C migration along the NH–Ge–NH path (each NH replacing O, Ge replacing Si⁴⁺) at the Si(001)/SiO2 interface under -2.0% strain (model A, around site 4, Si–O–Si angles of 126° and 162°) by PET-MAD (a learned potential) => ΔE of the hop 1.40 eV, E_mig 2.17 eV
Cu Σ5(210) grain boundary with substitutional Si at the tight site in a 2-fold supercell by PET-MAD (a learned potential) => E_seg per defect -0.00126 eV, E_GB 0.971 J/m^2, GB excess volume 0.737 angstrom
O on the Pd(111)-supported Tc monolayer with an interlayer of Pt (slab strained by -2%) by r2SCAN (our DFT code) => E_ad of O at 1/4 ML coverage -3.53 eV, adsorption energy E_ads of the O added between 1/4 and 1/2 ML -3.45 eV, energy of adsorption of additional oxygen from 1/2 up to 1 monolayer coverage -3.06 eV, perpendicular stretch frequency ν_⊥ of O adatoms at 1/4 ML 512 cm^-1
Sn for Si in plane 2 (site 1, with 1 Ge and 3 Si as neighbours) at a contact of amorphous Ti0.50(Si,Ge)0.50 on Si0.5Ge0.5, sample 13 by HSE06+SOC => E_seg (bulk → site) 0.106 eV, ΔΦ_Bn -0.005 eV
CH2–Si(4+)–CH2 diffusion step of carbon at the (110)-oriented Si/SiO2 boundary (structure D, oxygen replaced by CH2 at both ends, 158° and 144° Si–O–Si angles around site 29) by HSE06 hybrid DFT => ΔE of the hop -0.220 eV, E_mig 3.60 eV
oxygen on Pd(111), after 30 L of O2 at 400 K by kinetic Monte Carlo on the mean of r2SCAN and BEEF-vdW => coverage of adsorbed oxygen 0.10 ML
oxygen on the (0001) face of titanium after a 1.5-langmuir dose of O2 at 350 K by kinetic Monte Carlo on the mean of r2SCAN and BEEF-vdW => coverage of adsorbed oxygen 0.18 ML
arsenic dopant replacing silicon at site 1 of atomic plane 5 (coordinated by 4 Si) at the interface between silicon and amorphous Pt0.50Si0.50, sample 3 by HSE06+SOC => E_seg (bulk → site) -0.809 eV, ΔΦ_Bn -1.36 eV
H hopping along NH(for O)-Ga(for Si⁴⁺)-O in amorphous SiO2, model A (around 12: Si-O-Si 123° and 154°) by PET-MAD (a learned potential) => ΔE of the hop 0.999 eV, E_mig 1.28 eV
P migration along the Si³⁺–O–Si⁴⁺ bridge at the Si(001)/SiO2 interface (model B, across site 1, ∠Si–O–Si = 123°) under -1.2% strain by PET-MAD (a learned potential) => formation energy referenced to the atom in crystalline Si 3.93 eV, ΔE of the hop 0.313 eV
(20-23) ruthenium grain boundary with oxygen atoms occupying interstices 1 and 3 by r2SCAN meta-GGA => E_seg per defect -1.66 eV, GB excess volume 0.844 angstrom
Σ7(123) tungsten bicrystal interface with oxygen incorporated interstitially at site 1 by r2SCAN meta-GGA => GB excess volume 0.436 angstrom, specific grain boundary resistance 1.467 fΩ m²
(10-13) grain boundary in Ru with C in hole 1 and C in hole 2 and S for its roomy atom, in a 2-fold cell by PET-MAD (a learned potential) => E_seg per defect -0.392 eV, GB excess volume 0.632 angstrom
Sn for Si in plane 5 (site 4, with 4 Si as neighbours) at a contact of amorphous Ti0.33Si0.67 on Si, sample 4 by r2SCAN (VASP, relaxed) => E_seg (bulk → site) -0.0595 eV, ΔΦ_Bn -0.0161 eV, added volume ΔV from the dopant 6.79 Å³
Si hopping along Si⁰-Si²⁺-O at a Si(001)/SiO2 interface, model A (entry 3: Si-Si 2.40 Å, Si-O-Si 126°) by PET-MAD (a learned potential) => ΔE of the hop -0.514 eV, E_mig 0.121 eV
chemisorbed O on 1 ML Ti/Ir(111) by PET-MAD (a learned potential) => E_ad of O at 1/4 ML coverage -6.45 eV, adsorption energy E_ads of the O added between 1/4 and 1/2 ML -6.41 eV, energy of adsorption of additional oxygen from 1/2 up to 1 monolayer coverage -5.66 eV, perpendicular stretch frequency ν_⊥ of O adatoms at 1/4 ML 519 cm^-1